Computed values

compound & space group & functional & B_0 [GPa] \\
\hline
rhombohedral NiGe(BO3)2 & R-3, #148 & r2SCAN+U & 193 \\
cubic Cu2BeO4 & Fd-3m, #227 & r2SCAN+U & 204 \\
CuB2O4 & I-42d & r2SCAN+U+rVV10 & 194 \\
tetragonal La8Ir5Cu & I-4, #82 & DFT (r2SCAN) & 65 \\